crystal, symmetry, observed, functional, remark, energy of formation [eV/atom]
ordered Hf₀.₅Zr₀.₅VW, "Pmma, no. 51", -, PET-OMAD-S (machine-learned potential), -, -0.09
YPdGaO4, I4mm, -, RPBE, doubtful: it includes the strain energy of another functional's geometry, -1.71
HfW2N3, P2/m, -, SCAN, doubtful: it includes the strain energy of another functional's geometry, -0.45
Ge1 Si4 Sn1, "P3m1, no. 156", -, RPBE, -, 0.10
Cr7 Ta6, "R3̄m, no. 166", -, PBEsol, doubtful: it includes the strain energy of another functional's geometry, -0.07
B2 FeRh, -, -, PBE, -, -0.03
Co6 Si6 Zr1, "P6/mmm, no. 191", -, TPSS, doubtful: it includes the strain energy of another functional's geometry, -0.64
Pd1 Ru1, "P4/mmm, no. 123", -, PBE, -, 0.26
Cd1 Mn1 Te2, "P3m1, no. 156", -, SevenNet-0 (machine-learned potential), not the ground state, -0.30
cryolite-type Na3YF6, P21/c, -, PBEsol, -, -3.28
Cd3 Hg2 Te6 Zn1, "P3m1, no. 156", -, PET-MAD-S 1.6 (machine-learned potential), -, -0.45
Mg4Hg4S5Se3, R3m, -, PBE, doubtful: it includes the strain energy of another functional's geometry, -0.70
In1 Si1, "F4̄3m, no. 216", -, LDA, -, 0.47
O7 Si1 V2 Zn2, "P4̄2₁m, no. 113", -, PBE+U, -, -2.23
SnSi3Ge4, P3m1, -, PBEsol, -, 0.07
Ga1 S1, "P6₃/mmc, no. 194", "Ga1 S1 (hexagonal, P63/mmc): formation enthalpy -209.2 kJ/mol, or -1.084 eV/atom (298 K)", vdW-DF-cx, -, -0.58